DFT results

ωB97M-V//ωB97X-D3(BJ) predicts that gaseous OsO3F (name: fluorotrioxoosmium) has a cation energy change on optimisation from the neutral molecule's geometry of -0.68 eV and a change in anion energy upon geometry optimization from the neutral structure of -0.73 eV.

PBEsol predicts that Zr on Zn's site in wurtzite ZnO (P63mc) (charge +2) has an on-site force constant of Zr along the softest direction of 23.9 eV/Å², an on-site force constant of Zr along the intermediate principal axis of 29.3 eV/Å² and an on-site force constant of Zr along the stiffest direction of 29.3 eV/Å².

HSE06-D3(BJ)//r2SCAN+rVV10 gives the reaction SiH2Cl* → SiH2* + Cl* (decomposition of an adsorbed fragment; the group's Cl moves to a surface Si atom that is three or more bonds from its site, and its Si atom bonds to a surface Si atom that is two bonds from its site) at the two atoms of one dimer (Si-SiH2Cl and Si-Cl) on otherwise clean Si(001)-2×1, strained by −1.5% in its plane (2.29 nm² cell) (remark: not checked against measurements) a reaction energy to the product, at the best site found of -0.82 eV.

harmonic transition-state theory on RPBE//rev-vdW-DF2 predicts that the reaction Cu(dmap)2* → Cu(dmap)* + dmap* on Al-terminated θ-CuAl2(001) (dmap: 1-dimethylamino-2-propoxide) (remark: the saddle has no imaginary mode on a rigid slab) has a log₁₀ of the forward rate constant kf (s⁻¹) at 200 °C of 10.3, a log₁₀ of the forward rate constant kf (s⁻¹) at 300 °C of 10.6, a log₁₀ of the forward rate constant kf (s⁻¹) at 400 °C of 10.8, a log10 of the reverse rate constant in s⁻¹ at 300 °C, per site at unit coverages of 2.0 and a log10 of the reactive sticking coefficient at 300 °C of 0.0.

HSE06 on r2SCAN geometries predicts that a Ga atom (bonded to 4 O and 1 H; to 4 O without the defect; 2.15 Å from the defect) at interstitial H (charge -1; as H on metal; nearest metals In at 1.8 Å, Ga at 2.1 Å, Ga at 3.1 Å, Ga at 3.4 Å and Ga at 3.7 Å) in a-InGaO (In:Ga = 1:2) (remark: such values missed their lab check; a learned potential made the glass; usually not the lowest form at this charge) has a ⁷¹Ga NMR quadrupolar coupling parameter C_Q of 18.4 MHz.

HSE06 on r2SCAN geometries predicts that R3m InGaZnO₄ with 11.1% of the Ga atoms replaced by W (1.4×10²¹ cm⁻³) (crystal with separate Ga and Zn layers, neutral dopants in a periodic supercell, undoped r2SCAN lattice parameters, Cs site symmetry, without SOC) (remark: not checked against measurements; another form is close in energy, and other methods may prefer it) has a mean energy of the minority-spin W d level in the conduction band (above the valence band edge) of 5.85 eV, a bottom of the minority-spin W d level in the conduction band (above the valence band edge) of 5.59 eV, a top of the minority-spin W d level in the conduction band (above the valence band edge) of 6.24 eV, an occupation of the minority-spin W d state in the CB of 0.0 % and a share on W of the minority-spin W d level in the conduction band of 56 %.

HSE06 ΔSCF on r2SCAN geometries gives a Ga atom (neighbours O at 1.81, 1.82, 1.85 and 1.89 Å; nearest metal Zn at 2.84 Å) in amorphous phase of In-Ga-Zn-O with 1:1:2 cation stoichiometry (melt-quench model no. 2, without defects) (remark: not checked against measurements; a learned potential made the glass) a ΔBE(Ga 2p) relative to the Ga mean in the defect-free film of 0.11 eV.

harmonic transition-state theory on rev-vdW-DF2 predicts that NH* → H* + N* on Co/Si-terminated CoSi(100) (remark: this method missed its lab check on barriers) has a log₁₀ of the forward rate constant kf (s⁻¹) at 200 °C of -0.2, a log₁₀ of the forward rate constant kf (s⁻¹) at 300 °C of 2.2, a log₁₀ of the forward rate constant kf (s⁻¹) at 400 °C of 3.9 and a log10 of the reverse rate constant in s⁻¹ at 300 °C, per site at unit coverages of 6.9.

r2SCAN+rVV10//rev-vdW-DF2 predicts that Mo(CO)₂/Mo(321) (remark: the same calculation in rev-vdW-DF2 missed its lab check) has a formation energy relative to Mo(s), CH₄(g), H₂O(g) and H₂(g) of 1.25 eV.

optB88-vdW//r2SCAN+rVV10 predicts that the reaction RuO4 → RuO4 (which only trades O with the surface, and is left with no bond to it) on amorphous SiO₂ surface with 4.1 F atoms per nm² (A = 1.45 nm² per cell) (remark: r2SCAN+rVV10 missed its lab check on barriers; one patch of a glass that a learned potential made; the slab has a lower form) has an activation barrier relative to the adsorbed state of 2.37 eV and an apparent barrier (transition state vs. separated reactants) of 1.77 eV.

PBE0-D3(BJ)//ωB97X-D3(BJ) predicts that the gas-phase dissociative electron attachment e⁻ + SiH2(iBu) → SiH2 + iBu⁻ (remark: not checked against measurements) has a thermochemical threshold Eth(0 K) of 2.85 eV.

PBEsol on r2SCAN+rVV10 geometries predicts that anatase TiO₂:Ga,V (1 Ga and 1 V at Ti sites, 8-formula-unit cell) (lowest-energy configuration found, relaxed to zero stress, space group P4̄2m, parent anatase axes with a ≤ b) (remark: not checked against measurements) has a mean Born dynamical charge of vanadium in the a direction of 6.47 e, a site-averaged b-axis Born effective charge of vanadium of 6.47 e, an average dynamical effective charge of vanadium in the c direction of 6.32 e, a mean Born dynamical charge of oxygen in the a direction of -3.13 e, a site-averaged b-axis Born effective charge of oxygen of -3.13 e and an average dynamical effective charge of oxygen in the c direction of -2.79 e.

transition-state theory with Eckart tunneling on ωB97M-V//ωB97X-D3(BJ) (ωB97X-V for some structures) gives the reaction of WOCl₄ with SiH₂Cl₂ to form WO(SiHCl₂)Cl₃ and HCl in the gas phase (remark: not checked against measurements) a log10 of the fraction of collisions leading to reaction at 100 °C (high-pressure limit) of -25.4, a log10 of the fraction of collisions leading to reaction at 200 °C (high-pressure limit) of -21.1, a log10 of the fraction of collisions leading to reaction at 300 °C (high-pressure limit) of -18.3 and a log10 of the fraction of collisions leading to reaction at 400 °C (high-pressure limit) of -16.3.

r2SCAN predicts that a Zn atom (with a share of the trapped electrons; neighbours O at 2.00, 2.01, 2.14 and 2.15 Å; nearest metal In at 2.72 Å; 5.16 Å from the defect) at an O vacancy holding one H (charge -1; as H on metal; the missing O was bonded to 2 In and 2 Ga; nearest metals Ga at 2.1 Å, In at 2.4 Å, Ga at 2.4 Å, In at 2.8 Å and In at 3.2 Å) in amorphous InGaZnO4 (cooled at 270 K/ps) (remark: such values missed their lab check; a learned potential made the glass; it may ionize in a larger cell; metals trap two of the electrons, and in HSE06 such forms are almost never as stable as charge +1; includes a lasting rearrangement of the glass; the sign means little, as η is near 1) has a C_Q(⁶⁷Zn) of -14.8 MHz and an EFG asymmetry parameter η of 0.90.

r2SCAN+rVV10 predicts that the etch step (*Ge)GeF3 + HF(g) + HF(g) → *GeH + GeF4(g) + HF(g) (HF breaking the last Ge-Ge back bond, with a second HF as the proton's relay; once the site has reacted with 2 HF) on (100) germanium with a 2×1 dimer reconstruction and every dimer atom singly H-terminated (simulation cell of 1.28 nm²) (remark: may include the relief of strain in an etched pit; other bonds change too) has a Δμ per cell along the outward normal (final minus initial surface, any gaseous product removed) of 0.44 e Å.

PBEsol predicts that Ir/Ir(1 ML)/Cu(111) with the overlayer pseudomorphic, single adatom (remark: the same calculation in r2SCAN+rVV10 missed its lab check on metal adatoms; the adatom is partly embedded, or the surface buckles under it; the added element's arrangement is assumed) has an Ead, free-atom reference (negative for exothermic adsorption) of -6.322 eV.

RPBE//r2SCAN+rVV10 predicts that the reaction Hf* + 4 Cl* + 2 NMe3(g) → Hf vacancy + HfCl4(NMe3)2(g) at a top Hf atom (originally bonded to 4 O and 3 Cl) on Cl-covered monoclinic HfO₂(1̄11), 9.2 Cl atoms/nm² (surface area of 1.31 nm² per cell) (remark: not checked against measurements; includes the strain of a crowded layer; may include a rearrangement of the surface) has an overall reaction energy, normalized per atom removed of -2.78 eV.

r2SCAN-D4/SMD//B3LYP-D4 gives the oxidation by H₂O₂(aq) combined with H₃O⁺ of the indium-arsenic bond in the In(OH)₂(H₂O)-AsH₂ cluster used to model InAs (3 extra waters included explicitly, relative to the preassociated etchant at 1 M, multistep oxidation path) (remark: this method missed its lab check; B3LYP-D4 and ωB97M-V disagree, so the saddle may be misplaced; the metal has fewer neighbors than in many solids, so may react far more easily than its film; the metal may hold too few waters; ωB97M-V's barriers on metals are below measured ones) a Gibbs free energy barrier at 25 °C (largest rise from the reactants or any preceding minimum, including off-path minima) of 72.4 kJ mol⁻¹ and a common logarithm of the transition-state theory (TST) rate per bond per second with 1 molar pre-associated etchant at 25 °C of 0.1.

harmonic transition-state theory on RPBE//rev-vdW-DF2 gives the reaction H₂* + Cl* → HCl* + H* on Ru(0001) (remark: probably too high; only an estimate, as no saddle converged) a log10(kf/s⁻¹) at 200 °C, per site at unit coverages of 1.9, a log10(kf/s⁻¹) at 300 °C, per site at unit coverages of 4.1, a log10(kf/s⁻¹) at 400 °C, per site at unit coverages of 5.6 and a log10 of the reverse rate constant in s⁻¹ at 300 °C, per site at unit coverages of 13.1.

ωB97M-V//ωB97X-D3(BJ) gives the gas-phase dissociative electron attachment e⁻ + WO2(OMe)2 → WO2(OMe)⁻ + OCH3 (remark: not checked against measurements) a thermochemical threshold Eth(0 K) of 2.44 eV.

r2SCAN-D4//PBE0-D3(BJ) predicts that the gas-phase reaction GeEt3 → GeEt2 + Et has a reaction enthalpy for bond cleavage at 298 K of 188.2 kJ mol⁻¹.

rev-vdW-DF2 gives Ir(acac)2 adsorbed on Si-terminated IrSi(011) (axes b < a < c) (acac: acetylacetonate) a shortest Ir-Si distance (adsorbate Ir, surface Si) of 2.25 Å, a shortest adsorbate-surface Ir-Ir bond length of 2.65 Å, a shortest O-Si distance (adsorbate O, surface Si) of 1.71 Å, a longest C–C bond in the adsorbed species of 1.50 Å, a longest intra-adsorbate C-O bond length of 1.33 Å and a longest intra-adsorbate Ir-O bond length of 2.11 Å.

LDA predicts that HfO₂ (polar orthorhombic, Pca2_1) with Ce on 12.5% of cation sites, dopants filling adjacent cation planes in turn, the planes perpendicular to the orthorhombic c axis of the polar phase (fully relaxed (zero stress), Hf₂₈Ce₄O₆₄ supercell, single ferroelectric domain, Voigt axes 1 ∥ long lattice vector and 3 ∥ P counted from fluorite) (remark: not checked against measurements) has a piezoelectric tensor component e33 of -1.59 C/m2, a piezoelectric tensor component e31 of -1.05 C/m2, a piezoelectric tensor component e32 of -1.45 C/m2, a piezoelectric tensor component e15 of -0.03 C/m2 and a piezoelectric tensor component e24 of 0.68 C/m2.

binary-encounter-Bethe (BEB) theory on Hartree-Fock orbitals with an ωB97M-V threshold predicts that gaseous ZnMe(OCH2CF3) (name: methyl(2,2,2-trifluoroethoxo)zinc) (remark: not checked against measurements) has an electron-impact ionisation rate coefficient for Maxwellian electrons at kT = 2 eV of 1.6e-16 m³/s, an electron-impact ionisation rate coefficient for Maxwellian electrons at kT = 3 eV of 1.5e-15 m³/s, an electron-impact ionisation rate coefficient for Maxwellian electrons at kT = 5 eV of 1.1e-14 m³/s and an electron-impact ionisation rate coefficient for Maxwellian electrons at kT = 10 eV of 6.7e-14 m³/s.

HSE06 gives AsGaIn≡As• near Al₂O₃ on As-terminated In₀.₅Ga₀.₅As(001) (1.4 Å into the In0.5Ga0.5As from interface 2, the lower As-terminated (001) face of In0.5Ga0.5As against Al2O3, total charge 0, reaction: As• + H2 → As-H + H) (remark: one path at one site in one model; the dangling bond's spin starts on another atom; the released atom ends up bonded, not free; the end is hardly a minimum; not checked against measurements) an energy of reaction (final minus initial state) of 0.48 eV.

DD-RSH-CAM gives an indium dopant on a hafnium site in hafnon (hafnium orthosilicate) (remark: a lower state may be missing; a charge may not be stable; the carriers may be the host's own; this method missed its lab check) a (+1/0) charge transition level above the VBM of 1.52 eV and a (+1/0) charge transition level below the CBM of 7.35 eV.

r2SCAN+rVV10 on r2SCAN geometries predicts that the recoil ejection of F from the surface of Si0.5Ge0.5(100)-(2×1), with one H on each dimer atom, then modified (H replaced by F: 0.8 per nm²) (kick along the outward normal to the F atom, which has 1 F-Si bond to the surface and lies 0.06 Å below the highest atom, 1.22 nm² cell at 0 K) (remark: not checked against measurements) has an energy to remove a neutral F atom to infinity without relaxation of 5.86 eV.

rev-vdW-DF2 gives Hacac adsorbed on Al/Rh-terminated RhAl(110) (Hacac: acetylacetone (enol)) a ΔZPVE on adsorption of 0 eV, a net QTAIM charge on the adsorbate of -1.14 e, a work function change upon adsorption at one adsorbate per 1.01 nm² of -0.70 eV and a highest harmonic vibrational frequency of the adsorbate of 3036 1/cm.

HSE06 + Boltzmann transport with a constant mean free path predicts that the lithium calcium silicide LiCa₂Si₃ (Pnnm, #58) (DFT-r2SCAN optimised structure, c0 < a0 < b0) (remark: the same calculation in r2SCAN missed its lab check; so anisotropic that a polycrystal's value can lie far from the mean; numerically unsure, as it hardly conducts in one direction) has a Hall carrier concentration nH at 295 K (from the magnitude of the mean RH) of 0.600 ×10²² cm⁻³.

RPBE on r2SCAN geometries gives palladium diffusing by the vacancy mechanism in titanium mononitride (TiN) (Fm3̄m, #225) (substitutional on the N site, paired with V_N) (remark: not checked against measurements) an Eb(solute–vacancy), with Eb > 0 for attraction of 0.04 eV.

ωB97M-V//ωB97X-D3(BJ) gives the gas-phase dissociation Mo(O)EtCl⁻ (rearranged) → MoEtCl⁻ (rearranged) + O (remark: not checked against measurements) a dissociation energy D_0 of 7.63 eV.

ωB97M-V//ωB97X-D3(BJ) gives dissociative electron ionisation of isolated Ta(CF₃)Cl₄ (products: TaCl₄, CF₃⁺, 2 e⁻) (remark: not checked against measurements) a thermochemical threshold Eth(0 K) of 11.02 eV.